According to HSEsol, Y2ScInN (P4/mmm) has a calculated E_g of 0.00 eV. At the HSE06 level, Zn2SiO4 (I-42m) shows a calculated E_g of 4.60 eV. In the lab, Zn2SiO4 (willemite, R-3) shows a band gap of 5.4 eV. According to OFR2, the Ru2Rh (0001) surface (P-3m1) (slab thickness = 12.8 Å) has a calculated E_g of 0.00 eV. At the HSEsol level, ordered Ba0.5Sr1.5GeAs2 (P21) shows a calculated E_g of 0.96 eV. According to PBEsol, the Ga2MnWO8 (100) surface (Cmmm) (slab thickness = 9.5 Å) has a calculated E_g of 0.00 eV. According to HSE06, the AuCu2Zn (100) surface (I-4m2) (slab thickness = 7.5 Å) has a calculated E_g of 0.00 eV. At the MS2 level, MgCu2Se2 (R-3m) shows a calculated E_g of 0.42 eV. According to PBEsol+DMFT, Nb2VS6 (Cm) has a calculated E_g of 0.00 eV. According to HSE06, ordered Mg0.5Zn0.5CN2 (P2/m) has a calculated E_g of 3.43 eV. According to PBEsol, the ordered PbS0.25Se0.5Te0.25 (110) surface (P4/mmm) (slab thickness = 6.2 Å) has a calculated E_g of 0.96 eV. At the r2SCAN level, the Zr6AlAs2 (10-10) surface (P-62m) (slab thickness = 12.7 Å) shows a calculated E_g of 0.00 eV. According to PBEsol, the FeCr2S4 (010) surface (C2/m) (slab thickness = 4.7 Å) has a calculated E_g of 0.00 eV. At the PBEsol level, the HfNb2CN2 (110) surface (I4mm) (slab thickness = 6.7 Å) shows a calculated E_g of 0.00 eV. According to HSEsol, Sn3CuAg2 (R-3c) has a calculated E_g of 0.00 eV. At the HSE06 level, the (100) surface of GdCuOSe (P4/nmm) (7.8 Å film) shows a calculated E_g of 1.94 eV. At the PBEsol level, ScPtNiGa (P63mc) shows a calculated E_g of 0.00 eV.